First-principles data

| crystal | symmetry | system | functional | remark | result |
|---|---|---|---|---|---|
| rock salt magnesium monoxide | - | Li_Mg–Li_Mg pair, charge -1, spin 1/2, about C2v symmetry, nucleus: O with 4 Mg at 2.04 to 2.06 Å and 2 Li at 2.10 to 2.11 Å, 3.12 Å from the atom with the most spin | r2SCAN on HSE06 geometries | HSE06, which gave the structure, may spread the hole too far | quadrupole coupling eQVzz/h of ¹⁷O -1.77 MHz; net spin on the atom (in its Voronoi cell) 0.098 electrons |
| monoclinic hafnium(IV) oxide | - | In_Hf–Nb_Hf pair, charge -1, spin 1/2, about C1 symmetry, nucleus: O with 1 Nb at 1.94 Å, 1 Hf at 2.10 Å and 1 In at 2.13 Å, 1.94 Å from the atom with the most spin | DD-PBE0 on HSE06 geometries | the sign means little, as η is near 1 | quadrupole coupling eQVzz/h of ¹⁷O -1.47 MHz |
| alpha-aluminum(III) oxide | #167 | Cd_Al center, charge 0, spin 1/2, about C1 symmetry, nucleus: O with 3 Al at 1.82 to 1.95 Å and 1 Cd at 2.23 Å, 2.67 Å from the atom with the most spin | HSE06 | the sign means little, as η is near 1 | quadrupole coupling eQVzz/h of ¹⁷O 1.83 MHz; field-gradient asymmetry η 0.93 |
| hafnium(IV) silicate (HfSiO4) | #141 | Al_Si–B_Si pair, charge -1, spin 1/2, about Cs symmetry, nucleus: O with 1 Al at 1.73 Å and 2 Hf at 2.04 to 2.15 Å, 2.77 Å from the atom with the most spin, mean of 2 alike | DD-PBE0 on HSE06 geometries | the sign means little, as η is near 1 | quadrupole coupling eQVzz/h of ¹⁷O 1.17 MHz |
| zircon-type ZrSiO4 | - | H_i center, charge 0, spin 1/2, about C1 symmetry, nucleus: O with 1 Si at 1.61 Å and 2 Zr at 2.19 Å, 2.19 Å from the atom with the most spin | HSE06 | this charge is never the stable one; the sign means little, as η is near 1 | quadrupole coupling eQVzz/h of ¹⁷O -2.72 MHz; field-gradient asymmetry η 0.95 |
| monoclinic zirconium(IV) oxide | - | Ge_Zr–Y_Zr pair, charge 0, spin 1/2, about C1 symmetry, nucleus: O with 3 Zr at 2.06 to 2.15 Å, 2.76 Å from the atom with the most spin | r2SCAN on HSE06 geometries | a lower, rearranged state exists | quadrupole coupling eQVzz/h of ¹⁷O -0.44 MHz; net spin on the atom (in its Voronoi cell) 0.021 electrons |
| rutile (titanium(IV) oxide) | - | Tc_Ti center, charge -2, spin 3/2, about Cs symmetry, nucleus: O with 3 Ti at 1.87 to 2.03 Å, 4.58 Å from the atom with the most spin | r2SCAN on HSE06 geometries | this charge is never the stable one; the sign means little, as η is near 1 | quadrupole coupling eQVzz/h of ¹⁷O 1.09 MHz |
| alpha-quartz silicon(IV) oxide | #154 | S_O–Zr_Si pair, charge +3, spin 1/2, about C1 symmetry, nucleus: O with 2 Si at 1.62 to 1.63 Å, 2.77 Å from the atom with the most spin | r2SCAN on HSE06 geometries | - | quadrupole coupling eQVzz/h of ¹⁷O -5.00 MHz; net spin on the atom (in its Voronoi cell) 0.045 electrons |
| B4 zinc monoxide | - | Li_Zn–Li_Zn pair, charge -1, spin 1/2, about C1 symmetry, nucleus: O with 4 Zn at 1.95 to 1.99 Å, 3.06 Å from the atom with the most spin | r2SCAN on HSE06 geometries | - | quadrupole coupling eQVzz/h of ¹⁷O -0.61 MHz; net spin on the atom (in its Voronoi cell) 0.036 electrons |
| hexagonal lanthanum sesquioxide | #164 | Si_La–Y_La pair, charge 0, spin 1/2, about Cs symmetry, nucleus: O with 1 Y at 2.19 Å and 3 La at 2.35 to 2.43 Å, 2.19 Å from the atom with the most spin, mean of 2 alike | r2SCAN on HSE06 geometries | this charge is never the stable one | quadrupole coupling eQVzz/h of ¹⁷O 0.76 MHz; net spin on the atom (in its Voronoi cell) 0.073 electrons |
| sinoite (disilicon dinitride oxide) | - | F_O–P_Si pair, charge -1, spin 1/2, about C1 symmetry, nucleus: O with 2 Si at 1.59 to 1.62 Å, 2.84 Å from the atom with the most spin | r2SCAN on HSE06 geometries | this charge is never the stable one | quadrupole coupling eQVzz/h of ¹⁷O -5.16 MHz; net spin on the atom (in its Voronoi cell) 0.049 electrons |
| bixbyite yttrium sesquioxide | - | Al_Y–H_i pair, charge 0, spin 1/2, on the Y site with 6 O at a mean 2.28 Å, about C1 symmetry, nucleus: O with 4 Y at 2.25 to 2.29 Å, 2.59 Å from the atom with the most spin | r2SCAN on HSE06 geometries | this charge is never the stable one | quadrupole coupling eQVzz/h of ¹⁷O -0.87 MHz; net spin on the atom (in its Voronoi cell) 0.040 electrons |